[rev-vdW-DF2] decomposition of surface-bound Al(C2H5)F2 to surface-bound AlF2 and C2H5 on aluminum-terminated NiAl(100) (remark: this method puts whole depositions too far uphill): reaction energy for separately adsorbed reactants and products = 0.07 eV
[HSE] Ta_Mo in free-standing monolayer 2H-MoS2 under 2% biaxial compressive strain (remark: a lower bound, as the guest's own compounds aren't counted; not checked against measurements): formation energy at q = 0 under molybdenum-rich conditions with body-centered cubic tantalum as the Ta source = -0.07 eV, formation energy at q = 0 under sulfur-rich conditions with body-centered cubic tantalum as the Ta source = -2.95 eV
[r²SCAN on r²SCAN+rVV10 geometries] amorphous Si2N2O slab with 1.7 NH2/nm², 3.4 OH/nm² and 3.4 NH/nm² on its surface, intact adsorbed InMe3, surface coverage 0.85 nm⁻² (remark: one small patch, and a learned potential made the glass; the surface is metastable, as it has a lower form): ΔE_vac relative to the adsorbate-free surface = 0.28 eV
[rev-vdW-DF2//r²SCAN+rVV10] fivefold site of GaF3(01-12), ligand transfer F* + HI → I* + HF, which hands I to a top Ga atom (originally bonded to 5 F), 2.01 nm² surface cell (remark: r2SCAN+rVV10 missed its lab check on barriers; a barrierless path may exist; a lower path may exist; the product has a lower form; the saddle may be that of another motion): overall barrier including desorption (largest rise from any state to a later one) = 1.31 eV
[HSE] B3 AlSb, Ba(Al) defect (remark: not converged with the cell's size; spin-orbit coupling matters here, and is left out; not checked against measurements): donor level (+/0) above Ev = 0.36 eV, donor level (+/0) below Ec = 1.40 eV
[r²SCAN+rVV10] bare Al(111) surface, surface Al atom (bonded to 6 Al, and to Cl of the adsorbate; 0.3 Å above the adsorbate-free surface's top heavy atom) beside the adsorbed product of the step SiH2Cl* → SiH2* + Cl* (earlier: SiH2Cl2 dissociates at its bond to Cl), surface coverage 0.91 nm⁻² (remark: the product may have lower forms): shortest Al–Al bond length = 2.77 Å, longest Al–Al bond = 2.92 Å, distance from surface Al to the bonded Cl atom of the adsorbate = 2.19 Å
[r²SCAN+rVV10//rev-vdW-DF2] reaction Ru(cod)(CO)3* → Ru(cod)(CO)2* + CO* on Ru(0001) precovered with 7.5 O per nm², 1.59 nm² cell, cod: 1,5-cyclooctadiene (remark: the same calculation in rev-vdW-DF2 missed its lab check on clean surfaces' barriers; a ligand is bound by another atom than usual; the barrier may be far too high, as the path may not begin at the reactant's lowest pose): activation barrier relative to the adsorbed reactant = 0.54 eV
[DFT-LDA] AlN in the NaCl (B1) structure containing 8.33% beryllium and 8.33% hafnium on the metal sites, zero pressure, one Al40Be4Hf4N48 SQS (remark: the same calculation in r2SCAN+rVV10 missed its lab check): energy difference from the wurtzite phase, E − E_wurtzite = 165.7 meV per formula unit